Simulation summary

GGA-PBEsol gives ZnCN2 (#122) a low-frequency dielectric constant of 6.8. r2SCAN meta-GGA predicts that CdMnSn (P4/nmm) (remark: not the ground state) has a density of states within about 0.4 eV of the Fermi energy of 0.453 states/eV per atom and a largest atomic spin magnetic moment of 4.110 Bohr magnetons. SCAN predicts that Ti3TaMg2C2 (#156) has a density of states within about 0.2 eV of the Fermi energy of 0.712 states/eV per atom. GGA-PBEsol gives CuAl3P2Se2 (#115) a mean atomic volume of 20.9 Å³ per atom.